HfAs [R3m, no. 160], point defect Hf_i (q = 0), 28-atom cell by v2-sregTM => DOS within ~0.4 eV of E_F 0.438 states/eV per atom
B8 AlP, point defect Pd_Al, 1 in 24 by r2SCAN+D3(BJ)-ATM => DOS within ~0.4 eV of E_F 0.141 states/eV per atom
spinel MgTi2O4 by v2-sregTM => DOS within ~0.4 eV of E_F 0.597 states/eV per atom
Sc8Mg3ZnGa4 [Pm-3m] by r²SCAN => DOS within ~0.4 eV of E_F 0.632 states/eV per atom, mixing energy relative to Sc2ZnGa and Sc2MgGa in the Fm-3m structure -1.359 meV per atom
Mg2IrCu3 [R-3m, no. 166], point defect V_Cu (q = 0), 24-atom cell by GGA-PBEsol => DOS within ~0.4 eV of E_F 0.451 states/eV per atom
HfZr2MoN4 [P3m1], Ti substituting for Hf, 1 in 4 by HSE06 => DOS within ~0.4 eV of E_F 0.393 states/eV per atom
Al [I4/mmm, no. 139], point defect Au_Al, 1 in 36 by M11-L => DOS within ~0.4 eV of E_F 0.372 states/eV per atom
TaNb4C5 [R-3m] by GGA-PBEsol => DOS within ~0.4 eV of E_F 0.352 states/eV per atom
Y6Si2SbTe3 [P-1, no. 2] by LDA => DOS within ~0.4 eV of E_F 0.252 states/eV per atom
HfZrCoSi2 [C2/m], neutral C interstitial, 30-atom cell by r2SCAN+rVV10 => DOS within ~0.4 eV of E_F 0.511 states/eV per atom
TaWIr6 [P4/mmm, no. 123], point defect Ir_Ta (q = 0), 32-atom cell by HSE06 => DOS within ~0.4 eV of E_F 0.373 states/eV per atom
ZrNb5N6 [R32, no. 155] by r2SCAN+D3(BJ)-ATM+SOC => DOS within ~0.4 eV of E_F 0.283 states/eV per atom
HfZr3WC5 [R3m, no. 160], point defect Ta_Hf, 1 in 4 by GGA-PBEsol (remark: doubtful: the cells may differ in a second way, such as a distortion that only some of them made, so their differences needn't come from the stated change) => DOS within ~0.4 eV of E_F 0.223 states/eV per atom
TiNb2TaC4 [P4/mmm, no. 123], point defect W_Ti, 12.5% W by HSE06 => DOS within ~0.4 eV of E_F 0.272 states/eV per atom
Ni6CuAl5 [C2/m, no. 12], point defect Fe_Ni (next to 7 Al, 1 Cu and 6 Ni), 1 in 12 by r²SCAN => DOS within ~0.4 eV of E_F 0.520 states/eV per atom
Sc2ZrNi4Si4 [Immm] by GGA-PBEsol => DOS within ~0.4 eV of E_F 0.521 states/eV per atom, arithmetic mean of the Voigt and Reuss shear moduli 107.2 GPa, E_Hill 264.1 GPa, VRH Poisson's ratio 0.232
Ti3TaC2N2 [R-3m, no. 166] by optB86b-vdW => DOS within ~0.4 eV of E_F 0.378 states/eV per atom
AgCuIn4 [Fmmm, no. 69] by LDA => DOS within ~0.4 eV of E_F 0.357 states/eV per atom
Ni, point defect Be_Ni, 1 in 27 by OFR2 => DOS within ~0.4 eV of E_F 1.326 states/eV per atom, spin polarisation in the vicinity of the Fermi level -62.96 %, total magnetization of the cell 14.98 Bohr magnetons, maximum local spin moment 0.620 Bohr magnetons
LaNb2Fe9 [C2/m, no. 12] by BEEF-vdW => DOS within ~0.4 eV of E_F 1.115 states/eV per atom, spin polarisation in the vicinity of the Fermi level -17.95 %, maximum local spin moment 2.203 Bohr magnetons
Ta4NbC4 [I4/m], S substituting for C, 1 in 16 by r²SCAN => DOS within ~0.4 eV of E_F 0.338 states/eV per atom
AlB2-type MgB2, point defect Y_Mg, 1 in 8 by r²SCAN => DOS within ~0.4 eV of E_F 0.193 states/eV per atom
CaPt3B [Pm, no. 6], point defect B_i (q = 0), 30-atom cell by HSE03 => DOS within ~0.4 eV of E_F 0.217 states/eV per atom
AgMnSe2 [P-3m1] by r²SCAN => DOS within ~0.4 eV of E_F 0.374 states/eV per atom, spin polarisation in the vicinity of the Fermi level 92.15 %, maximum local spin moment 4.168 Bohr magnetons
LaY2AlC [P2/m, no. 10] by HSEsol => DOS within ~0.4 eV of E_F 0.329 states/eV per atom
triclinic CuWO4, point defect Sc_Cu, 1 in 4 by GGA-PBEsol (remark: not the ground state) => DOS within ~0.4 eV of E_F 0.248 states/eV per atom, spin polarisation in the vicinity of the Fermi level -72.75 %, total magnetization of the cell 2 Bohr magnetons, maximum local spin moment 0.478 Bohr magnetons
Sr2Pd4InAs3 [C222, no. 21] by r2SCAN+rVV10 => DOS within ~0.4 eV of E_F 0.513 states/eV per atom
SrCaIrPtSn4 [Amm2, no. 38] by WC => DOS within ~0.4 eV of E_F 0.395 states/eV per atom
Mg2Ti3AlS8 [R-3m, no. 166], point defect Au_Mg, 1 in 4 by GGA-PBEsol => DOS within ~0.4 eV of E_F 0.517 states/eV per atom, spin polarisation in the vicinity of the Fermi level 22.39 %, total magnetization of the cell 2.613 Bohr magnetons, maximum local spin moment 0.348 Bohr magnetons
Ag3Cu2Al3 [R3m, no. 160], point defect Ga_Al (next to 9 Al and 3 Cu), 1 in 12 by GGA-PBEsol => DOS within ~0.4 eV of E_F 0.276 states/eV per atom
Ti3Ta2NbRu6 [I4/mmm, no. 139], point defect Nb_Ti (q = 0) (site 1 of 2), 24-atom cell by HSE06 => DOS within ~0.4 eV of E_F 0.799 states/eV per atom
Ca3Au2Zn9 [C2/m, no. 12], point defect V_Ca (q = 0) (next to 2 Au and 14 Zn), 28-atom cell by MS-B86bl => DOS within ~0.4 eV of E_F 0.379 states/eV per atom